r2SCAN gives Ti4Ir2N (space group Fd-3m) a net spin moment of 0.03 μB per atom.
r2SCAN+U gives MgMn2(PO4)2 (space group C2/c) a net spin moment of 0.00 μB per atom.
r2SCAN gives Cs2RbPdF6 (space group I4/mmm) a net spin moment of 0.00 μB per atom.
r2SCAN predicts that NbCo8 (space group I4/mmm) has a net spin moment of 1.35 μB per atom.
r2SCAN gives La4Mn3RuSi4 (space group P-4m2) a net spin moment of 0.16 μB per atom.
r2SCAN gives Sc2HfFe (space group Pnma) a net spin moment of 0.00 μB per atom.
r2SCAN predicts that Nb2VFe5B2 (space group P4/mbm) has a net spin moment of 0.03 μB per atom.
r2SCAN gives Cu3Co3Se8 (space group R-3m) a net spin moment of 0.00 μB per atom.